- FeSb<sub>2</sub>O<sub>6</sub> (space group P4<sub>2</sub>/mnm): TM (remark: doubtful: it includes the strain energy of another functional's geometry) formation energy -1.54 eV/atom
- RbAuC<sub>2</sub> (space group P4/mmm): RPA@r2SCAN formation energy 0.16 eV/atom
- In<sub>5</sub>AlN<sub>4</sub>As<sub>2</sub> (space group P3m1): GGA-PBEsol formation energy -0.03 eV/atom
- Ti<sub>5</sub>Pt<sub>3</sub> (space group P-4m2): PET-MAD-S 1.6 (machine-learned potential) formation energy -0.87 eV/atom
- W<sub>2</sub>VSnSe<sub>8</sub> (space group P3m1): r2SCAN+rVV10 (remark: doubtful: it includes the strain energy of another functional's geometry) formation energy -0.41 eV/atom
- In<sub>3</sub>TeS<sub>2</sub> (space group P-3m1): PET-MAD-S 1.6 (machine-learned potential) (remark: doubtful: it includes the strain energy of another functional's geometry) formation energy -0.51 eV/atom
- Sr<sub>3</sub>Sn<sub>2</sub>GeF<sub>18</sub> (space group R32): GGA-PBEsol formation energy -3.07 eV/atom
- HfPbSi<sub>2</sub>O<sub>8</sub> (space group P3): rSCAN (remark: doubtful: it includes the strain energy of another functional's geometry) formation energy -2.54 eV/atom
- Au<sub>2</sub>Ga (space group P6<sub>3</sub>/mmc): SevenNet-l3i5 (machine-learned potential) (remark: doubtful: it relaxed to a cell whose proportions differ from the given one's by over 8%) formation energy -0.13 eV/atom
- NiTa<sub>2</sub>Br<sub>12</sub> (space group P-1): rVV10 formation energy -1.08 eV/atom
- Pb<sub>2</sub>Ge<sub>3</sub> (space group R3m): PET-OMat-S (machine-learned potential) formation energy 0.23 eV/atom
- ScPd<sub>6</sub>Ge<sub>2</sub> (space group P-62m): GGA-PBEsol formation energy -0.60 eV/atom